Computed values

Ta4SiC2 (space group Cmcm), neutral H interstitial (H_i), 42-atom cell, chemical potentials of the pure elements by HSE (remark: doubtful: it includes the strain energy of another functional's geometry) => formation energy E_f 0.5 eV
SrAu2Sn2 (space group P2_1/m), (100) face, film 9.5 angstroms in thickness by r²SCAN => workfunction 3.9 eV
RuNi4Si10 (space group C2/m), Pd-on-Ni substitution (PdNi) (site 2 of 2), on 1 of 12 sublattice sites by HSE => ΔE_sub 0.4 eV
PtZnIn, (110) film, about 11 Å thick, with Sn for the outermost In by MS0 => workfunction 4.5 eV
Al2O3 (space group Pbcn), Er substituting for Al, 1 in 16 by GGA-PBEsol => unit cell dimension a 7.103 Å, lattice constant b 4.858 Å, c 5.017 Å, average distance from the impurity site to the 6 nearest atoms 2.199 Å, volumetric strain based on volume per atom 3.383 %
ZrCoSi (space group Cmcm) by r²SCAN => volume per atom 15 A^3/atom
Cs2NaYCl6 (space group Fm-3m), Se-on-Cl substitution (SeCl), on 1 of 24 sublattice sites by HSE => theoretical largest energy gap near the Fermi level 3.413 eV, theoretical gap between the highest occupied and lowest unoccupied levels 1.557 eV, net spin magnetic moment per cell 1 Bohr magnetons, highest spin magnetic moment among all atomic sites 0.517 Bohr magnetons
Ag2SnS2Se (space group Cmc2_1), (100) face, film 18.3 angstroms in thickness by HSE => theoretical minimum direct band gap 1.551 eV
MgZn2O3 (space group Pmn2_1), (010) face, film 9.6 angstroms in thickness by DFT-LDA (remark: doubtful: it includes the strain energy of another functional's geometry) => specific surface energy 1.5 J m-2
HfGe3Si2N8 (space group R3m), neutral N-site vacancy (VN) (next to 2 Ge and 2 Si), 28-atom cell, chemical potentials of the pure elements by HSE (remark: doubtful: it includes the strain energy of another functional's geometry) => formation energy E_f 3.6 eV
MgHg6Te7 (space group Cm), As substituting for Te (site 7 of 7), 1 in 21 by r²SCAN+D3(BJ)+SOC (remark: doubtful: it includes the strain energy of another functional's geometry) => ΔE_sub 0.9 eV
ordered Sc0.25Ga0.25Al0.5N (space group Pm) by TM => direction-averaged hole mass mh (harmonic mean) 3.162 m_0
La3NTeSe (space group P2_1/m), (010) face, film 6.3 angstroms in thickness by HSE => density of states N(E) averaged over approximately EF ± 0.2 eV 0.624 states/eV per atom
BaBiS2F (space group P4/nmm), (100) surface, 8.4 Å film by DFT-LDA (remark: doubtful: it includes the strain energy of another functional's geometry) => specific surface energy 0.5 J m-2
Pb7S5Se2 (space group P-1) by GGA-PBEsol (remark: doubtful: it relaxed to a cell whose proportions differ from the given one's by over 8%) => min. optical phonon freq. at Γ (imag. as negative) 35.74 cm^-1
SrAu2AgZn2 (space group P-3m1), (10-10) face, film 15.4 angstroms in thickness by optB88-vdW => workfunction 4.0 eV
Sr2PtZn3Ge4 (space group P-4m2), neutral Ge vacancy (site 1 of 3), 30-atom cell, from the pure elements by GGA-PBEsol => formation energy E_f 0.6 eV
Zr8Sn (space group I4/mmm) by GGA-PBEsol => theoretical VBM–CBM gap 0.0 eV
ordered Cd0.8Zn0.2S0.8Te0.2 (space group I-4m2), (100) face, film 8.3 angstroms in thickness by HSE => specific surface energy 0.3 J m-2
TiRhAs (space group Pnma), Mn-on-Ti substitution (MnTi), on 1 of 8 sublattice sites by GGA-PBEsol => density of states N(E) averaged over approximately EF ± 0.4 eV 0.549 states/eV per atom, near-EF spin polarization 11.64 %, net spin magnetic moment per cell 3.152 Bohr magnetons, highest spin magnetic moment among all atomic sites 3.404 Bohr magnetons
Sr2WAgO6 (space group C2/m) by r²SCAN => unit cell dimension a 10.24 Å, lattice constant b 5.561 Å, c 5.637 Å
ordered Ga0.75In0.25As0.75Sb0.25 (space group Cm) by PET-MAD-S 1.6 (machine-learned potential) => volume per atom 26 A^3/atom
RuNi3Al4 (space group P4/mmm) by PET-OMat-S (machine-learned potential) => min. optical phonon freq. at Γ (imag. as negative) 106.0 cm^-1
Mn3FeSi4 (space group R3) by HISS => density of states N(E) averaged over approximately EF ± 0.4 eV 0.297 states/eV per atom, near-EF spin polarization -21.08 %, highest spin magnetic moment among all atomic sites 3.280 Bohr magnetons